{"formula": "4H-SiC", "sg": "P63mc", "case": "S on C's site next to a vacancy of Si, on the hexagonal site of Si and the quasi-cubic site of C, net spin 1 μB at charge +1 and 2 μB at charge 0", "xc": "HISS", "remark": "the spin is unsure; may be a broken-symmetry spin state; such values missed their lab check", "photoluminescence linewidth at 0 K for recombination of a conduction-band electron with the defect in charge state +1 [eV]": 0.31, "emission FWHM at 0 K for hole capture in charge state 0 [eV]": 0.44}
{"formula": "tetragonal SrTiO3", "case": "platinum substituting for titanium (PtTi), net spin moment: 0 μB for charge 0, 1 μB for charge -1", "xc": "HISS", "remark": "depends on the cell's size; may include a distortion of the host itself", "mass-weighted atomic displacement between the relaxed 0 and -1 charge states [amu^½ Å]": 3.31, "ΔR_max between charge states 0 and -1 [Å]": 0.28}
{"formula": "substitutional N on an O site with added H near the amorphous HfO2/amorphous InGaZn4O7 interface", "case": "2.7 Å into the a-InGaZn4O7 from interface 1", "xc": "HISS", "remark": "one site in one model; includes a wider rearrangement of the stack; an unsure charge correction; its depth differs with its charge; the passivant doesn't stay bonded at the defect; not checked against measurements", "energy gain on capture of a free H atom (positive if bound) without change of the charge state +5 [eV]": 4.76, "energy gain on capture of a free H atom (positive if bound) without change of the charge state +4 [eV]": 3.91, "energy gain on capture of a free H atom (positive if bound) without change of the charge state +3 [eV]": 1.89}
{"formula": "Si2 Zr1", "sg": "Cmcm, No. 63", "case": "interstitial aluminum (Al_i) diffusion, unit cell chosen so that c < a < b", "xc": "r2SCAN meta-GGA", "remark": "not checked against measurements", "migration barrier within the (010) plane [eV]": 1.45, "upper-bound activation energy for migration in three dimensions [eV]": 3.51, "solution energy at the highest saddle point, relative to bulk Al [eV]": 3.93}
{"formula": "diffusion of the pair of substitutional S and a vacancy on Si sites along the Σ5 (210)[001] symmetric tilt grain boundary in fluorite NiSi2", "xc": "GGA-PBEsol", "remark": "not checked against measurements", "migration barrier E_m, [001] direction [eV]": 1.66, "migration barrier E_m, [1-20] direction [eV]": 1.66, "minimum migration barrier over directions, relative to the bulk value [eV]": 0.26, "migration barrier in the easiest direction minus the bulk's, plus the segregation energy [eV]": -0.62}
{"formula": "supported Nb_2 cluster on θ-TaN(0001) terminated by a complete NH layer at the next N positions", "case": "most stable cluster geometry obtained, surface reaction not included", "xc": "GGA-PBEsol", "remark": "the same calculation in r2SCAN+rVV10 missed its lab check; rests on an intact structure that is metastable against reacting with the surface; the program warned about an electronic state; an idealized termination", "E_bind per atom, free-atom reference (positive = stable) [eV]": 5.68}
{"formula": "Nb2O5 (amorphous)", "case": "reaction Nb-O + NH3 → Nb-NH2 + H-O of one molecule with one Nb-O bond, one 2 Å bond taken as typical, in a 148° Nb–O–Nb linkage with 6 O on the attacked Nb and 2 Nb on the leaving-group O, reactant state with the molecule nearby", "xc": "r2SCAN+rVV10", "remark": "a learned potential made the glass; other bonds change too", "net charge on the attacked Nb by Bader partitioning [e]": 2.88, "Bader charge of the leaving oxygen [e]": -1.09, "AIM charge on the nitrogen atom from the reactant molecule [e]": -1.31, "transferred-H Bader charge [e]": 0.47}
{"formula": "amorphous oxide of Ga and Zn in the atomic ratio 2:1", "case": "Ga atom (with a share of the trapped electrons; neighbours O at 1.85, 1.85 and 2.19 Å; nearest metal Zn at 2.39 Å; 2.82 Å from the defect) at interstitial H (charge -1; as a hydroxyl; nearest metals Ga at 2.5 Å, Zn at 2.5 Å, Ga at 2.5 Å, Ga at 2.7 Å and Ga at 2.8 Å)", "xc": "HSE06 ΔSCF on r2SCAN geometries", "remark": "not checked against measurements; a learned potential made the glass; metals trap two of the electrons; without the cell's charged background, about 0.2 eV higher per unit of positive charge", "Ga 2p core-level shift (CLS) from the mean Ga binding energy in the pristine film [eV]": -0.40}
{"formula": "tetragonal rutile SnO2", "case": "nitrogen–aluminum defect pair (NO–AlSn), charge +4, C1 symmetry, local vibrational mode: the 2nd highest of 6 found about its light atoms, an asymmetric O-N-O stretch", "xc": "HSE06 at r2SCAN's lattice", "remark": "its lab check passed, but had no case like this; the defect has a further local mode, which wasn't calculated", "harmonic vibrational frequency [cm^-1]": 1276}
{"formula": "substitutional Ag at the Ti site 5.1 Å below the Si/Ti-terminated TiSi(210) surface", "case": "lattice parameters b < c < a", "xc": "BEEF-vdW on rescaled rev-vdW-DF2 geometries", "remark": "the same calculation in rev-vdW-DF2 missed its lab check on pure metals", "substitution energy of Ag for Ti relative to bulk Ag and bulk Ti [eV]": 3.39}
{"formula": "initially clean ZrN(100) after adsorption of 7.2 O atoms per nm²", "case": "reaction O(g) → O(surface), 0.84 nm^2 surface supercell", "xc": "RPBE//r2SCAN+rVV10", "remark": "not checked against measurements; a rebuilt layer, which a real surface needn't reach; the slab may be too thin", "integral reaction energy at this coverage, averaged from zero coverage [eV]": -6.61}
{"formula": "Cl_O in amorphous In-Ga-Zn-O (In:Ga:Zn = 4:2:3)", "case": "on a threefold-coordinated O site with In neighbors at 2.05, 2.10 and 2.11 Å in the pristine host", "xc": "HSE06 hybrid DFT", "remark": "a learned potential made the glass; not checked against measurements; one site in one model; one of its charges may have a lower form; includes a lasting rearrangement of the glass; in a larger cell the conduction band may take its electrons", "charge-state transition level (+1/-1) under the CBM [eV]": -0.96}
{"formula": "silylating agent trimethylchlorosilane adsorbed on unpassivated ruthenium (10-10)", "case": "non-dissociative adsorption, θ = 1.09 nm⁻²", "xc": "vdW-DF2", "remark": "at best metastable, as a reacted form is lower in r2SCAN+rVV10", "shortest Cl-Ru bond length between adsorbate and surface [Å]": 2.71}
{"formula": "bare (111)-oriented aluminum surface", "case": "ordered monolayer of the sulfonic acid C10H5F17O3S (R-SO3H → RSO3* + ½ H2, R = 1H,1H,2H,2H-perfluorodecyl), coverage 2.42 molecules nm⁻², 1 per surface cell", "xc": "optB88-vdW on rev-vdW-DF2 geometries", "remark": "this kind of calculation missed its lab check; such changes were mostly too negative; noisy by about 0.05 eV; a thicker slab binds a little more weakly", "ΔΦ [eV]": 0.14}
{"formula": "rhombohedral LaAlO3", "sg": "R-3c", "case": "vanadium (V, which isn't a vacancy) on Al's site, charge +2, atom: Al with 6 O at 1.87 to 1.98 Å, 3.8 Å from the defect", "xc": "r2SCAN ΔSCF", "remark": "such values missed their lab check, which had only other elements", "ΔBE(Al 2p) vs. defect-free bulk [eV]": 0.27, "initial-state Al 2p binding-energy shift with respect to the pristine crystal [eV]": 0.30, "final-state relaxation contribution to the Al 2p BE shift from the perfect-lattice value [eV]": -0.03}
{"formula": "gas-phase abstraction Al(CH3CH(CH3)O)(CH3)2 + O → Al(CH3CH(CH3)O)(CH2)(CH3) + OH", "xc": "transition-state theory with Eckart tunneling on PW6B95-D3(BJ)//ωB97X-D3(BJ)", "remark": "in ωB97M-V at 300 °C it's limited by collisions, so only an upper bound; overstated, as the saddle lies below the reactants; the pair may be trapped as a complex", "log₁₀ of the rate coefficient in cm³ molecule⁻¹ s⁻¹ at 100 °C in the high-pressure limit": -9.2, "log₁₀ of the rate coefficient in cm³ molecule⁻¹ s⁻¹ at 200 °C in the high-pressure limit": -9.2, "log₁₀ of the rate coefficient in cm³ molecule⁻¹ s⁻¹ at 300 °C in the high-pressure limit": -9.1, "log₁₀ of the rate coefficient in cm³ molecule⁻¹ s⁻¹ at 400 °C in the high-pressure limit": -9.1}